Simulation summary

amorphous Ga2O3, Ga atom (bonded to 4 O; 3.94 Å from the defect) at an O vacancy holding one H (charge +1; as H on metal; the missing O was bonded to 3 Ga; nearest metals Ga at 1.8 Å, Ga at 2.0 Å, Ga at 2.9 Å, Ga at 3.0 Å and Ga at 3.4 Å) | HSE06 on r2SCAN geometries (remark: such values missed their lab check; a learned potential made the glass) | ⁷¹Ga QCC (C_Q) 25.3 MHz
gas-phase dissociative ionization e⁻ + MoMe(CO) → Mo(CO) + CH3⁺ + 2 e⁻ | ωB97M-V//ωB97X-D3(BJ) (remark: not checked against measurements) | thermodynamic threshold energy at 0 K 12.45 eV